Calculated properties

BaLi$_2$O$_2$ (P-3m1) | BEEF-vdW | formation energy -2.12 eV per atom
Ag$_3$AuHf$_2$ (P4mm) | mBEEF (remark: doubtful: it includes the strain energy of another functional's geometry) | formation energy -0.21 eV per atom